| Crystal | Functional | Remark | Frozen-ion inverse interfacial capacitance [m²/F] | Additional equivalent oxide thickness (EOT) with clamped ions [angstrom] |
|---|---|---|---|---|
| orthorhombic CaZrO3(001) deposited on cubic Ta(110) | r²SCAN+rVV10 | an idealized interface; this method failed its lab check | -2.0 | -0.7 |
| cubic BaF2(111) deposited on cubic HfN(100) | r²SCAN+rVV10 | an idealized interface; this method failed its lab check | -6.4 | -2.2 |